{"formula": "S₈V₅", "sg": "C2/m, No. 12", "case": "cobalt substituting for vanadium (site 1 of 3), sublattice concentration 1/10", "xc": "optPBE-vdW", "remark": "doubtful: the moment doesn't fit the electron count, so bands are partly filled on this k-mesh", "net spin moment of the cell [μB]": 8.833, "largest spin moment on one atom [μB]": 1.607}
{"formula": "AuPd2InSn2", "sg": "P-3m1", "case": "(10-10) surface, 4.0 Å film", "xc": "r2SCAN+SOC", "work function [eV]": 4.5}
{"formula": "AgCu2PS4", "sg": "Pmn21", "case": "Pd substituting for Cu, 12.5% Pd", "xc": "hybrid DFT (HSE06)", "remark": "doubtful: the cells may differ in a second way, such as a distortion that only some of them made, so their differences needn't come from the stated change", "calculated gap between filled and empty levels [eV]": 1.138}
{"formula": "BaCaOSb₂Sr₂", "sg": "I4mm, No. 107", "xc": "DFT (r2SCAN)", "formation energy [eV/atom]": -1.8}